Crystal	Symmetry	Case	experiment	Functional	Remark	Result
AuYOS	#166	-	-	PBEsol	-	lowest optical phonon at the zone centre (negative if imaginary) -51.57 cm⁻¹
Mo2V	#139	-	-	HISS	-	lowest optical phonon at the zone centre (negative if imaginary) 200.4 cm⁻¹
Cu3Ni4	#146	same cell size and shape as Pt4Cu3	-	r²SCAN	-	lowest optical phonon at the zone centre (negative if imaginary) 64.82 cm⁻¹
Sn2PbZnP3Sb	#1	(100) biaxial strain, ε = +1%	-	GAM	-	lowest optical phonon at the zone centre (negative if imaginary) 55.27 cm⁻¹
In2Si4O11	#2	-	-	MACE-MPA-0+D3(BJ) (machine-learned potential)	-	lowest optical phonon at the zone centre (negative if imaginary) -228.9 cm⁻¹
K2CsBr3	#71	external pressure of 2 GPa	-	r²SCAN	-	lowest optical phonon at the zone centre (negative if imaginary) 37.66 cm⁻¹; mean electronic relative permittivity 2.592; long-wavelength refractive index (mean over directions) 1.610
θ-alumina	#12	+2% biaxial strain parallel to (001), zero out-of-plane strain	unstrained Al2O3 (phase not stated): electronic permittivity = 3.1 (square of refractive index), refractive index = 1.768 (wavelength and polarisation not clearly stated)	PBEsol	-	lowest optical phonon at the zone centre (negative if imaginary) 188.2 cm⁻¹; mean electronic relative permittivity 3.228; long-wavelength refractive index (mean over directions) 1.797
Nb2Ta2AsN3	#25	(001) biaxial strain, ε = -0.8%	-	MACE-MPA-0 (machine-learned potential)	doubtful: it relaxed to a cell whose proportions differ from the given one's by over 8%	lowest optical phonon at the zone centre (negative if imaginary) 58.65 cm⁻¹
CsK2F3	P-3m1	-	-	N12	-	lowest optical phonon at the zone centre (negative if imaginary) 60.89 cm⁻¹
Zn2TiHf	#225	-	-	PBEsol	-	lowest optical phonon at the zone centre (negative if imaginary) 171.9 cm⁻¹
Cu2Nb	#191	external pressure of 12 GPa	-	PBEsol	-	lowest optical phonon at the zone centre (negative if imaginary) 114.6 cm⁻¹
Nb4Mo3Ru	Pmmm	-	-	HSE06	-	lowest optical phonon at the zone centre (negative if imaginary) 96.66 cm⁻¹
B20 MnSi	P213	-	-	r²SCAN	-	lowest optical phonon at the zone centre (negative if imaginary) 193.4 cm⁻¹
CdPb2S3	#71	-	-	HSE06	-	lowest optical phonon at the zone centre (negative if imaginary) -52.99 cm⁻¹
PtHfSSe3	#156	external pressure of 1.5 GPa	-	r2SCAN+rVV10	-	lowest optical phonon at the zone centre (negative if imaginary) 28.85 cm⁻¹
titanite-type CaGe2O5	#15	(001) biaxial strain, ε = +2%	-	PBEsol	-	lowest optical phonon at the zone centre (negative if imaginary) 82.85 cm⁻¹; mean electronic relative permittivity 3.911; long-wavelength refractive index (mean over directions) 1.978